First-principles data

We ran DFT (r2SCAN) on theta-Al2O3 and found that its highest phonon frequency is 960 cm-1, its highest longitudinal phonon frequency at gamma is 960 cm-1, its mean phonon frequency is 499 cm-1, its Debye temperature of the mean phonon frequency is 958 K, its widest phonon gap is 0 cm-1 and its zero point energy is 92.9 meV/atom. Experiment gives Al2O3 (phase not stated) a Debye temperature of 920 K. We ran r2SCAN+SOC on n-type carriers in barium strontium magnesium phosphide (BaSrMgP2) [Cmc21] and found that its Seebeck coefficient at 600 K (doping 1e+18 per cm³) is -496 μV/K, its Seebeck coefficient at 600 K (doping 1e+19 per cm³) is -301 μV/K, its Seebeck coefficient at 600 K (doping 1e+20 per cm³) is -129 μV/K and its Seebeck coefficient at 600 K (doping 1e+21 per cm³) is -63 μV/K. We ran hybrid DFT (HSE06) on Mn2CrTaO6 [R3] and found that its electronic permittivity is 4.81, its refractive index is 2.19, its birefringence is 0.013, its reflectance below the gap is 0.140 and its electronic polarisability is 14.6 Å³ per formula unit. When intermetallic Li4SrBi2 [R-3m] is calculated with DFT (r2SCAN), the highest phonon frequency is 388 cm-1, the highest longitudinal phonon frequency at gamma is 372 cm-1, the mean phonon frequency is 191 cm-1, the Debye temperature of the mean phonon frequency is 367 K, the widest phonon gap is 24 cm-1 and the zero point energy is 35.6 meV/atom. When AsP3 [Cm] (at T = 600 K) is calculated with r2SCAN+rVV10, the frequency below which heat is carried in 100 nm grains (50%) is 96 cm-1 and the frequency below which heat is carried in 100 nm grains (90%) is 175 cm-1. We ran r2SCAN+U on magnesium vanadium oxide (Mg3VO4) [P2/c] and found that its vibrational free energy (50 K) is 72 meV/atom, its vibrational free energy (100 K) is 72 meV/atom, its vibrational free energy (200 K) is 67 meV/atom, its vibrational free energy (298 K) is 56 meV/atom, its vibrational free energy (600 K) is -14 meV/atom and its vibrational free energy (1000 K) is -162 meV/atom. When intermetallic Sr2Pd2Al [Fdd2] is calculated with DFT (r2SCAN), the highest phonon frequency is 309 cm-1, the mean phonon frequency is 123 cm-1, the Debye temperature of the mean phonon frequency is 236 K, the widest phonon gap is 56 cm-1, the zero point energy is 22.9 meV/atom and the isochoric specific heat at 298 K is 0.290 J/(g K). When n-type carriers in ordered Mg0.5Zn0.5O [Pmc21] is calculated with PBEsol on HSE06 bands, the conductivity mass at 300 K is 0.33 m_e, the density of states mass of all valleys at 300 K is 0.32 m_e, the effective density of states at 300 K is 0.45 ×10¹⁹ per cm³, the modelled Seebeck coefficient at 1e18 per cm3 at 300 K is -310 μV/K, the electronic permittivity is 3.20 and the static permittivity is 7.1. We ran r2SCAN+SOC on barium zinc nitride (Ba2ZnN2) [I4/mmm] (remark: The undoped crystal's own electrons and holes change the coefficient by 10 μV/K or more up to 10¹⁸ per cm³ at 600 K and up to 10¹⁹ at 900 K, and the second set's often at heavier doping and lower temperature too. Those values, of which some even have their sign reversed, hang on the gap, and on giving electrons and holes the same relaxation time. r2SCAN usually makes a gap too narrow. HSE06 gives these bands a gap of 1.21 eV) and found that its undoped Seebeck coefficient (a, 600 K) is 171 μV/K, its undoped Seebeck coefficient (a, 900 K) is 117 μV/K, its undoped Seebeck coefficient (c, 600 K) is -603 μV/K and its undoped Seebeck coefficient (c, 900 K) is -459 μV/K. We ran r2SCAN+rVV10 on hexagonal antiperovskite Ba3SbN [P63/mmc] (at T = 300 K) and found that its frequency below which heat is carried (50%) is 45 cm-1 and its frequency below which heat is carried (90%) is 256 cm-1. We ran DFT (r2SCAN) on yttrium titanium oxide (Y2Ti2O7) [Cmc21] and found that its largest Pockels coefficient is 10.6 pm/V, its largest n3r is 112 pm/V and its largest n3r over the permittivity along the field is 4.52 pm/V. When Gadox (Gd2O2S) is calculated with DFT (r2SCAN), the mean on site force constant (Gd) is 207 N/m, the mean on site force constant (O) is 156 N/m and the mean on site force constant (S) is 110 N/m.